Simulation summary

CuPt$_{6}$Sb [P4/mmm], P4/mmm order with 33% unlike pairs
functional: BLYP
theoretical bandgap: 0.0 eV

Co$_{8}$Mn [I4/mmm]
functional: GGA-PBEsol
theoretical bandgap: 0.0 eV

AlPt$_{3}$CuTi [Amm2]
functional: SOGGA
theoretical bandgap: 0.0 eV

PbBa$_{4}$O$_{5}$ [I4]
functional: WC
theoretical bandgap: 2.3 eV